Simulation summary

We ran r2SCAN shifted to the HSE06 gap on K$_3$CmSb$_2$O$_6$ [#164] and found that its zero-frequency electronic refractive index is 1.87, its high-frequency dielectric constant ε$_∞$ is 3.51, its index of refraction n for 589 nm light is 1.93, its Δn(λ → ∞) is 0.067, its birefringence value (Δn) at λ = 589 nm is 0.083 and its constringence is 21.

We ran r2SCAN+rVV10 shifted to the HSE06 gap on C$_{12}$H$_8$O$_4$N$_2$ [#2] and found that its zero-frequency electronic refractive index is 1.90, its high-frequency dielectric constant ε$_∞$ is 3.62, its index of refraction n for 589 nm light is 2.00, its Δn(λ → ∞) is 0.710, its birefringence value (Δn) at λ = 589 nm is 0.875 and its energy at which direct absorption first reaches 1 per micrometre is 3.62 eV.